DFT results

GaN, gallium–nitrogen divacancy (v_Ga–v_N), charge +1, spin 1/2, about C1 symmetry, nucleus: Ga with 4 N at 1.93 to 1.96 Å, 1.93 Å from the atom with the most spin
functional: PBEsol on HSE06 geometries
⁶⁹Ga quadrupole coupling constant: 13.3 MHz
local spin population from Voronoi analysis: -0.003 electrons

beta-Ga2O3 (C2/m), Cr on Ga's site, charge 0, spin 3/2, on the Ga site with 6 O at a mean 2.00 Å, about Cs symmetry, nucleus: Ga with 4 O at 1.83 to 1.87 Å, 3.34 Å from the atom with the most spin, mean of 2 alike
functional: PBEsol on HSE06 geometries
⁶⁹Ga quadrupole coupling constant: 15.3 MHz
local spin population from Voronoi analysis: 0.004 electrons